DFT results

HSE06-D3(BJ)//r²SCAN+rVV10 predicts that the etch step (*O)3Sn(OH) + HF(g) + H2O(g) → (*O)3SnF + H2O(g) + H2O(g) (HF replacing OH, with H2O as the proton's relay; Sn in place of the reacting Si atom) on hydroxylated α-cristobalite SiO2(101) (4.9 OH/nm², single silanols) (1.63 nm² cell) (remark: r2SCAN+rVV10 missed its lab check on barriers; a barrierless path may exist; a higher saddle may lie on the way; the saddle covers only a later part of the step) has a transition-state energy relative to the separated reactants of -1.27 eV.